Simulation summary

Q: What does PBEsol on r2SCAN+rVV10 geometries give for rutile TiO2 with 4 Al for Ti and 4 Sb for Ti in 8 formula units (lowest arrangement found, stress-free, space group P-421m, the ideal rutile cell's axes a ≤ b) (remark: not checked against measurements)?
A: The mean Born dynamical charge of aluminum in the a direction is 2.99 e, the mean Born effective charge Z*bb of Al is 2.99 e, the average c-axis Born charge of aluminum is 3.61 e, the mean Born dynamical charge of antimony in the a direction is 4.86 e, the mean Born effective charge Z*bb of Sb is 4.86 e and the average c-axis Born charge of antimony is 4.66 e.

Task: estimate the scalar-relativistic r2SCAN result for the nickel–palladium neutral-atom pair in isolation (lowest electronic state obtained, classical binary collision, repulsive part of the potential only, energy in the centre-of-mass frame) (remark: not checked against measurements).
Answer: σm at 100 eV 3.96 Å², σm at 300 eV 2.51 Å², σm at 1000 eV 1.40 Å² and σm at 3000 eV 0.768 Å²

Q: What does transition-state theory on ωB97M-V//r2SCAN+rVV10 give for tetrakis(tert-butoxo)hafnium adsorbed on a full inhibitor layer of (dimethylamino)trimethylsilane (bound by SiMe3(NMe2) + H* → SiC3H9* + C2H7N; 2.8 per nm²), less one molecule per cell, on amorphous SiO2 with 4.1 OH per nm² (1.45 nm² cell) (remark: not checked against measurements; one patch of a glass that a learned potential made; the slab has a lower form; with estimated vibrations)?
A: The Arrhenius activation energy of molecular desorption at 250 °C is 1.03 eV, the log10 of the rate constant for non-dissociative desorption in s⁻¹ at 150 °C is 8.5, the log10 of the rate constant for non-dissociative desorption in s⁻¹ at 250 °C is 10.9 and the log10 of the rate constant for non-dissociative desorption in s⁻¹ at 350 °C is 12.5.

Q: What does optB88-vdW//rev-vdW-DF2 give for CH3CH(CH)NC(CH3)NCH(CH)CH3 adsorbed on the Co (0001) facet (remark: the same calculation in rev-vdW-DF2 missed its lab check)?
A: The energy of formation from CH4(g), NH3(g) and H2(g) is 7.08 eV.

Q: What does LAK on r2SCAN geometries give for an O atom (bonded to 2 In and 1 Ga; 3.68 Å from the defect) at interstitial H (charge +1; as a hydroxyl; nearest metals Zn at 2.2 Å, In at 2.6 Å, Ga at 2.7 Å, In at 2.8 Å and Ga at 2.9 Å) in amorphous InGaZnO4 (remark: such values missed their lab check; a learned potential made the glass)?
A: The NQCC C_Q for ¹⁷O is 4.19 MHz.

Task: estimate the HSE06 on r2SCAN+rVV10 geometries result for the 8-formula-unit cell of α-PbO2-phase TiO2 containing 1 Y and 1 P in place of Ti atoms (minimum-energy configuration among those examined, at zero applied stress) (remark: the same calculation in r2SCAN+rVV10 missed its lab check; the α-PbO2-type cell is partly reconstructed; these methods wrongly put other TiO2 phases below rutile; the α-PbO2-type cell's phonons weren't tested).
Answer: E − E_rutile -39.1 meV per formula unit

Q: What does r2SCAN+rVV10 give for the reaction SiH3Cl(g) → SiH2Cl* + H* (dissociative adsorption) at facing atoms of two dimer rows (bare Si and bare Si) on Si (001) 2x1 (clean surface) (slab area 2.36 nm² per cell) (remark: its k-points omit Γ, so the gap may be too wide)?
A: The calculated thin-slab Eg including surface states prior to reaction is 0.58 eV, the calculated thin-slab band gap including surface states at the transition state is 0.53 eV and the calculated E_LUMO − E_HOMO of the thin slab with the products on the surface (surface states counted) is 0.29 eV.

Task: estimate the ωB97X-D3(BJ) result for gaseous Mo(cod) (name: (1,5-cyclooctadiene)molybdenum).
Answer: charge on the Mo atom from Hirshfeld population analysis (HPA) 0.51 e, Hirshfeld charge on the 1,5-cyclooctadiene ligand -0.51 e, Hirshfeld spin on Mo 1.95 and Hirshfeld spin population on the 1,5-cyclooctadiene ligand 0.05

Q: What does CCSD(T)//ωB97X-D3(BJ) give for the gas-phase dissociation SiMe(OH) → Si(OH) + CH3 (remark: not checked against measurements)?
A: The ΔE_diss(0 K) is 3.15 eV.

Task: estimate the r2SCAN with HSE06 band edges result for a Te_C center in C (Fd-3m) (remark: an unsure finite-size correction; such peaks were too low in GaN).
Answer: emission peak energy for radiative hole capture in charge state +1 2.56 eV

Q: What does r2SCAN+rVV10 give for a free-standing (101) film of 8 cation layers cut from polar orthorhombic (Pca21) ZrO2 (polar axis c, with 1 × (NH2⁻ added on the positive face and H⁺ added on the negative face) per 37 Å² cell) (remark: not checked against measurements)?
A: The mean cation Bader charge QB in cation layer 1 from the positively polarised surface is 2.60 e, the mean cation Bader charge QB in cation layer 2 from the positively polarised surface is 2.65 e, the mean cation Bader charge QB in cation layer 3 from the positively polarised surface is 2.68 e, the mean cation Bader charge QB in cation layer 4 from the positively polarised surface is 2.68 e, the mean cation Bader charge QB in cation layer 5 from the positively polarised surface is 2.68 e and the mean cation Bader charge QB in cation layer 6 from the positively polarised surface is 2.68 e.

Q: What does ωB97M-V//r2SCAN+rVV10 give for EtSH adsorbed on fluorinated monoclinic HfO2(-111), with 18.3 F per nm² (coverage 0.76 per nm², intact) (remark: not checked against measurements; the surface is metastable, as it has a lower form; a bond of the surface opens)?
A: The adsorption energy, negative when adsorption is favourable is -0.93 eV.

Q: What does RPBE on rescaled r2SCAN geometries give for a free-standing 1.06 nm thick (110) film of IrAl (Pm-3m) (thickness: 5 atomic layers, adsorbate: N (ordered, top side only), coverage: 7.9 atoms/nm²) (remark: this method missed its lab check on elements' work functions)?
A: The average work function of the top and bottom surfaces is 5.31 eV.

Q: What does r²SCAN give for vacancy-mediated migration of sodium in CuAl2 (I4/mcm) (on the Al sublattice, in a pair with one Al vacancy) (remark: this method missed its lab check; an upper bound)?
A: The extrinsic diffusion activation energy (fixed vacancy concentration) is 0.55 eV.

Q: What does LAK on r2SCAN geometries give for a Zn atom (bonded to 4 O; to 5 O without the defect; 2.30 Å from the defect) at an O vacancy holding two H (charge +2; as one H on metal and a hydroxyl; the missing O was bonded to 2 Ga and 1 Zn; nearest metals Ga at 1.8 Å, Ga at 1.9 Å, Zn at 2.3 Å, Zn at 2.7 Å and Zn at 3.6 Å) in amorphous ternary oxide containing gallium and zinc in a mole ratio of 1 to 2 (remark: such values missed their lab check; a learned potential made the glass)?
A: The ⁶⁷Zn NMR quadrupolar coupling parameter C_Q is 48.4 MHz.

Task: estimate the rev-vdW-DF2 result for the reaction SiHCl(a) → SiCl(a) + H(a) on δ-Ni2Si(100), Ni termination, b < a < c axis convention (remark: not checked against measurements).
Answer: reaction energy for separately adsorbed reactants and products 0.13 eV

Task: estimate the transition-state theory on optB88-vdW//r2SCAN+rVV10 result for the reaction C2H5O* → C2H5* + O* at a full inhibitor layer of ethanol (bound by EtOH → C2H5O* + ½ H2; 6.7 per nm²) on bare W(110) surface (simulation cell cross-section 1.48 nm²) (remark: r2SCAN+rVV10 missed its lab check on layers' densities and losses; a lower path may exist).
Answer: Arrhenius activation energy for the forward reaction (250 °C) 0.77 eV and log10 of the forward reaction rate constant in s⁻¹, T = 250 °C 6.0

Task: estimate the rev-vdW-DF2 on r2SCAN+rVV10 geometries result for one He atom in amorphous Nb2O5 (at one cell's lowest site, centred 2.77 Å from the nearest atom of the undisturbed glass, closest contact He to O 2.80 Å) (remark: not checked against measurements; a learned potential made the glass).
Answer: solution energy (relative to the free gas, negative if bound) -0.03 eV

Task: estimate the r²SCAN result for an O atom (bonded to 2 In, 1 Ga and 1 Zn; 3.57 Å from the defect) at an O vacancy holding two H (charge 0; as two H on metals; the missing O was bonded to 3 In; nearest metals In at 2.0 Å, In at 2.2 Å, In at 2.5 Å, Zn at 2.6 Å and In at 3.6 Å) in amorphous In-Ga-Zn-O (In:Ga:Zn = 3:1:1) (remark: such values missed their lab check; a learned potential made the glass).
Answer: NQCC C_Q for ¹⁷O 3.07 MHz and EFG asymmetry parameter η 0.51

Q: What does LDA give for the perovskite phase of CaZrO3 (film orientation: (111), biaxial strain: +2%, SG: P21/c, axes: pseudocubic, a ≤ b ≤ c) (remark: the same calculation in r2SCAN+rVV10 missed its lab check; r2SCAN+rVV10 missed a lab check of how strain shifts anatase's soft mode)?
A: The frequency of the soft mode polarized along a is 172 cm^-1, the soft phonon frequency for polarization along b is 172 cm^-1, the soft-mode wavenumber along c is 84 cm^-1, the ratio of the soft-mode dielectric strength to the ionic permittivity along a is 0.16, the soft-mode fraction of the ionic dielectric tensor component ε_ion,bb is 0.16 and the proportion of the ionic dielectric response along c arising from the soft phonon is 0.68.

Q: What does RPBE on rescaled r2SCAN geometries give for a free-standing 1.81 nm thick (110) film of MoSi2 (I4/mmm) (8 atomic layers) (remark: this method missed its lab check on elements' work functions)?
A: The WF is 4.00 eV.

Task: estimate the ωB97M-V//ωB97X-D3(BJ) result for the gas-phase dissociation CF3CHFCF3⁻ (much stretched) → CF3CHFCF2⁻ (rearranged) + F (parent molecule: 1,1,1,2,3,3,3-heptafluoropropane) (remark: not checked against measurements).
Answer: D(0 K) 2.58 eV

Task: estimate the HSE06 ΔSCF on r2SCAN geometries result for Mg_Si-O_i in β-Si3N4 (charge -2, atom: Mg with 4 N at 1.94 to 2.02 Å and 1 O at 2.04 Å, part of the defect) (remark: such values missed their lab check, which had only other elements; the frozen core may make Mg's shifts 10 to 20% too large).
Answer: Mg 2p XPS chemical shift vs. Mg on the Si site (q = -2) 0.25 eV

Q: What does harmonic transition-state theory on rev-vdW-DF2 give for CH2NH* → CH2* + NH* on TiSi2(021) (C49, Si-term., a < c < b) (remark: this method missed its lab check on barriers; the surface itself rearranges)?
A: The log10 of the forward rate coefficient in s⁻¹ at 200 °C is 5.9, the log10 of the forward rate coefficient in s⁻¹ at 300 °C is 7.3 and the log10 of the forward rate coefficient in s⁻¹ at 400 °C is 8.2.

Task: estimate the harmonic transition-state theory on optB88-vdW//rev-vdW-DF2 result for the loss of one H atom from adsorbed SiH2Cl to the Ni/Si-terminated NiSi(111) surface, leaving SiHCl* and H* (remark: the same calculation in rev-vdW-DF2 missed its lab check on barriers).
Answer: log10 of the forward rate coefficient in s⁻¹ at 200 °C 6.7, log10 of the forward rate coefficient in s⁻¹ at 300 °C 7.8, log10 of the forward rate coefficient in s⁻¹ at 400 °C 8.5 and log10 kb (s⁻¹ per site, unit coverages) at 300 °C 4.2

Task: estimate the r²SCAN result for an O atom (bonded to 1 In and 2 Ga at 1.89 to 2.10 Å) in amorphous In-Ga-Zn-O (In:Ga:Zn = 1:2:1) (quenched sample no. 1, free of defects) (remark: such values missed their lab check; a learned potential made the glass).
Answer: NQCC C_Q for ¹⁷O 4.83 MHz and EFG asymmetry parameter η 0.69

Q: What does transition-state theory on PBEsol with r2SCAN+rVV10's prefactor give for a single adsorbed copper atom on (0001)-oriented ruthenium strained 3% in biaxial tension (remark: not checked against measurements; only a scale, as the barrier is under 3 kT)?
A: The rate constant k_hop(400 °C) per path, easiest direction is 1.6e+11 s⁻¹.

Task: estimate the r²SCAN result for an O atom (bonded to 3 Ga; 2.42 Å from the defect) (the higher in coupling of 2 such) at an O vacancy holding one H (charge -1; as H on metal; the missing O was bonded to 3 Ga; nearest metals Ga at 1.3 Å, Ga at 1.8 Å, Ga at 2.5 Å, Ga at 3.0 Å and Ga at 3.1 Å) in amorphous Ga2O3 (remark: such values missed their lab check; a learned potential made the glass; metals trap two of the electrons, and in HSE06 such forms are almost never as stable as charge +1).
Answer: NQCC C_Q for ¹⁷O 5.75 MHz and EFG asymmetry parameter η 0.33

Q: What does ωB97X-D3(BJ) give for the transition state of the gas-phase oxidative addition Pt(acac)2 + H2O → PtH(acac)2(OH) (singlet path; acac: acetylacetonate)?
A: The breaking oxygen–hydrogen bond distance is 1.39 Å, the Mayer bond order of the breaking O–H bond is 0.36, the r_Pt–O (forming bond) is 2.03 Å, the Mayer bond index for the forming Pt-O bond is 0.67, the r_Pt–H (forming bond) is 1.59 Å and the Mayer bond index for the forming Pt-H bond is 0.64.

Task: estimate the LC-ωPBE-D3(BJ)/SMD//B3LYP-D4 result for Si-O bond cleavage in Si(OH)3-OH by HCl in aqueous solution (associative mechanism, 3 additional explicit waters, preformed etchant complex at 1 mol/L) (remark: this method missed its lab check; the change with temperature is unreliable).
Answer: log10 k (Eyring, per bond, k in s⁻¹, 80 °C, 1 M preassociated etchant) 0.3

Q: What does B2GP-PLYP-D3(BJ)//ωB97X-D3(BJ) give for gaseous RuClBr⁺ (quartet, cation of: bromochlororuthenium)?
A: The quartet-to-sextet electronic energy change is 0.05 eV.

Q: What does r2SCAN+rVV10 give for wurtzite AlN with 33.3% Zn and 16.7% V on the cation sublattice (stress-free, one Al24Zn16V8N48 SQS, homogeneous ferroelectric reversal along the path through the layered-hexagonal nonpolar reference) (remark: not checked against measurements)?
A: The energy barrier for polarization reversal is 178.5 meV per formula unit, the energy offset of the reversed-polarization state from the starting state, without dopant migration is 2.1 meV per formula unit and the ½ΔP on switching, c-axis component is 133.8 μC/cm2.